Calculated properties

Formula; Case; Theory; Remark; Result
adsorbed NO on Ru(0001) bearing 2.9 preadsorbed trimethylenemethane (tmm) units per nm²; 1.02 nm² cell, tmm: trimethylenemethane; optB88-vdW//rev-vdW-DF2; the same calculation in rev-vdW-DF2 missed its lab check on clean surfaces; "adsorbate binding energy (negative = attractive) -2.75 eV; coverage-induced change in adsorption energy from the clean surface (positive if weaker) 0.04 eV"
AlMe2(OiPr) adsorbed on GaN(0001), with NH2 on three in four of the top Ga atoms and NH3 on the rest; intact molecule, surface coverage 0.95 nm^-2; ωB97M-V//r²SCAN+rVV10; "not checked against measurements; the slab has an unscreened polarization field; counts from the monomer, though the vapour can be largely dimers"; electronic adsorption energy ΔE_ads, exothermic negative -1.51 eV